Calculations on willemite-type zinc germanate with DFT-r2SCAN yield an electron effective mass in the ab plane of 0.32 m_e and a me*[001] of 0.30 m_e.
Calculations on Tl2Rb3Br9 in P-3m1 with r2SCAN+rVV10 yield an electron effective mass in the ab plane of 0.17 m_e and a me*[001] of 0.16 m_e.
Calculations on MnCaO2Cl in C2/m with r2SCAN+U yield an electron effective mass along [010] of 0.46 m_e, an electron effective mass me* at 4° from a of 3.5 m_e and an electron effective mass at 4° from the normal to the ab plane of 20 m_e.
With DFT-r2SCAN, we obtain for CuCe3S6 in Cmc21 an electron mass parallel to the a-axis of 11 m_e and an electron effective mass along [010] of 42 m_e.
With r2SCAN+rVV10, we obtain for PaCaCl6 in C2/m a conduction-band effective mass along the [101] axis of 2.3 m_e.
Calculations on NbMnLi3O6 in C2 with r2SCAN+U yield an effective mass of electrons at an angle of 12° to the normal of the (100) plane of 2.4 m_e, an electron effective mass along [010] of 2.6 m_e and an electron effective mass me* at 12° from c of 6.5 m_e.
Calculations on CrCoLa2O6 in R-3 with r2SCAN+U yield an electron effective mass in the ab plane of 1.4 m_e and a me*[001] of 1.6 m_e.
Calculations on MnBe2CsCl8 in P-1 with r2SCAN+U+rVV10 yield a me* at 12° from [110] of 1.6 m_e, a me* at 14° from [10−1] of 2.9 m_e and an electron effective mass at 27° from the normal to the ac plane of 9.1 m_e.